## Hf2TeSe2S in #10
r2SCAN results
remark: without spin-orbit coupling
calculated energy band gap: 0.07 eV

## GeRe2O6 in P-31m, temperature: 300
r2SCAN results
phonon thermal conductivity along the c axis at room temperature from r2SCAN Boltzmann transport calculations: 34.48 W/(m·K)

## L12 LaSn3 in #221
r2SCAN results
formation energy per atom: -0.56 eV/atom
measured: formation enthalpy -253 kJ/mol (AuCu3 type, 298 K, calorimetry)

## Hg2In4O2S5Cl2 in #6
r²SCAN+rVV10 results
mean atomic volume: 23.1 Å³ per atom